According to DFT-LDA, a thin film exposing the (100) face of nickel monosilicide (NiSi) (thickness ≈ 10 Å, Al substituted for the outermost Si) has a workfunction of 4.09 eV.
According to PBE+rVV10L+U, an isolated sheet of Cr2BrCl5 (remark: doubtful) has an electron affinity (EA) of 4.57 eV.
According to DFT (PBEsol), In4S4TeSe (space group P1) (remark: doubtful: the gap is so narrow that the bands may be crossed or inverted) has a calculated Eg of 0.04 eV.
According to DFT (PBEsol), a neutral vacancy on the F sublattice (4-fold site) in orthorhombic MgCdF4 (space group Cmmm) (+1.5% biaxial strain in the (010) plane ({110} in the parent tetragonal cell), 24-atom supercell, referenced to the pure elements) has a defect formation enthalpy ΔHf of 5.20 eV.
According to DFT (PBE), trigonal Cd4Hg2Se5S (space group P3m1) has a formation energy from the elements of -0.48 eV atom⁻¹.
At the DFT (PBE) level, a vanadium-on-W substitution in orthorhombic tungstic oxide (WO3) (space group Cmcm) (substitution level 1/8) (remark: doubtful: the cells may differ in a second way, such as a distortion that only some of them made, so their differences needn't come from the stated change) shows a substitution energy of 1.82 eV.
At the TPSS level, monoclinic HfZrS2Se2 (space group Pm) shows a calculated width of the largest electronic gap close to EF of 0.660 eV and a calculated E_LUMO − E_HOMO of 0.660 eV.
According to DFT (PBE), a neutral Si vacancy in Si2N2O (space group Cmc21) (30-atom cell) has a total spin moment ms of the cell of 4 Bohr magnetons and a maximum local spin moment of 0.885 Bohr magnetons.